Computed values

optB88-vdW//rev-vdW-DF2 predicts that the reaction MoF6* → MoF5* + F* on Mo(110) precovered with 10.7 H per nm² (1.12 nm² cell) (remark: the same calculation in rev-vdW-DF2 missed its lab check on clean surfaces' barriers; the barrier may be too low, as DFT didn't follow the whole path; no saddle was found on the path; it binds differently on the clean surface; the clean surface's value is doubtful) has an energy of the proposed path's top less that on the clean surface, both relative to the gas of -0.12 eV.
RPBE//rev-vdW-DF2 predicts that the reaction AlI3* → AlI2* + I* on Al-terminated θ-CuAl2(001) precovered with 21.9 Cu per nm² (1.46 nm² cell) (remark: the layer has a lower arrangement that the search missed; the surface itself rearranges; the layer rearranges into a lower form than its reference; the layer is metastable; no saddle was found on the path; a reactant or product has no intact minimum; the clean surface's value is doubtful; further bonds break past the saddle) has an energy of the proposed path's top less that on the clean surface, both relative to the gas of 0.36 eV.
optB88-vdW//rev-vdW-DF2 gives RuO₂(a) → RuO(a) + O(a) on the Ru(0001) surface with a preadsorbed silicon density of 15.7 atoms/nm² (simulation cell of 1.02 nm² in the surface plane) (remark: the same calculation in rev-vdW-DF2 missed its lab check on clean surfaces' barriers; the layer is metastable; the clean surface was searched harder than the layer; no saddle was found on the path) an energy of the proposed path's top less that on the clean surface, both relative to the gas of -1.48 eV.
rev-vdW-DF2 predicts that the reaction Ni(CO)4* → Ni(CO)3* + CO* on Al/Ni-terminated NiAl(110) precovered with 2.1 C2H5 per nm² (0.94 nm² cell) (remark: this method missed its lab check on clean surfaces' barriers; no saddle was found on the path; it binds differently on the clean surface) has an energy of the proposed path's top less that on the clean surface, both relative to the gas of -1.28 eV.